compound  system  method  remark  result
interstitial H near the interfaces of SiO2 on 4H-SiC(0001) and (000-1)  4.1 Å into the amorphous SiO2 from interface 2, the C face, (000-1), of 4H-SiC against SiO2, bonded to 1 O at charge +1, bonded to 1 Si at charge -1  HSE06  one site in one model; one charge is only metastable; this method missed its lab check  transition level above valence band of 4H-SiC (+1/0) 3.81 eV; transition level below conduction band of 4H-SiC (+1/0) -0.68 eV; transition level above valence band of amorphous SiO2 (+1/0) 6.01 eV; transition level below conduction band of amorphous SiO2 (+1/0) 1.46 eV
near-interface oxygen vacancy at Al2O3/4H-SiC(0001)  1.8 Å into the amorphous Al2O3 from interface 2, the C face, (000-1), of 4H-SiC against Al2O3, at a site bonded to 3 Al  HISS  one site in one model; the glass itself may hold the carrier; not converged with the cell's size; the same calculation in HSE06 missed its lab check  transition level above valence band of 4H-SiC (-1/-2) 3.33 eV